[HSE06 hybrid DFT] Zn3Sn2SiO9 [C2]: average volume per atom = 15.6 Å³ per atom
[HSE06 hybrid DFT] RuZr₆Te₂ [No. 157], neutral Zr-site vacancy (13-fold site), 27-atom supercell, referenced to the pure elements (remark: doubtful: it includes the strain energy of another functional's geometry): E_f = 2.05 eV
[DFT-LDA] In₂Zr₉Sc [No. 123], Sn dopant on an In site, 1 of 4 replaced (remark: doubtful: it includes the strain energy of another functional's geometry): substitutional energy = -0.52 eV
[DFT-LDA] NaHClBr [No. 8], Te dopant on a Br site, 1 of 9 replaced: theoretical max. energy gap near EF = 2.688 eV, theoretical gap between the highest occupied and lowest unoccupied levels = 0.426 eV
[r2SCAN meta-GGA] SnInCu(1 0 0) slab [No. 129], thickness t = 11.2 Å: work function Φ = 4.35 eV
[DFT (PBEsol)] InMnVF6 [P312], (11-20) surface, 8.2 Å film: net magnetization = 0.78 μ_B/atom
[HSE06 hybrid DFT] CrTiHf₂C₄(0 1 0) slab [No. 12], thickness t = 6.3 Å (remark: doubtful): work function Φ = 3.32 eV
[DFT-LDA] AuPd₃Fe₂(1 1 0) slab [No. 123], thickness t = 3.9 Å (remark: doubtful: it includes the strain energy of another functional's geometry): surface energy = 2.30 J/m²
[r2SCAN meta-GGA] ReSc₆O₁₂(101̄1) slab [No. 148], thickness t = 11.7 Å: largest local magnetic moment (spin contribution) = 0.482 μ_B
[r2SCAN meta-GGA] Ni₁₄MnAs [No. 123], neutral Ni-site vacancy (site 5 of 5), 32-atom supercell, referenced to the pure elements: E_f = 1.25 eV
[DFT (PBEsol)] rock-salt InP [Fm-3m], Ag substituting for In, 3.7% Ag (remark: doubtful): mean density of states in a window of roughly ±0.4 eV centred on EF = 0.421 states/eV per atom
[r2SCAN meta-GGA] Al₃NiSr₃Ge₂ [No. 189]: mean density of states in a window of roughly ±0.4 eV centred on EF = 0.438 states/eV per atom
[r2SCAN meta-GGA] SnBePAs [No. 24], Nb dopant on a Sn site, 1 of 8 replaced: substitutional energy = 0.87 eV
[r2SCAN meta-GGA] W₅V₃ [No. 123], neutral W-site vacancy (next to 5 V and 9 W), 32-atom supercell, V-rich conditions: E_f = 4.05 eV
[BLYP] Pd6SnBi2 [Cm], Sb substituting for Sn, 1 in 4: mean density of states in a window of roughly ±0.4 eV centred on EF = 0.394 states/eV per atom
[r2SCAN meta-GGA] ZnV₄C₂S(112̄0) slab [No. 187], thickness t = 4.5 Å: work function Φ = 4.52 eV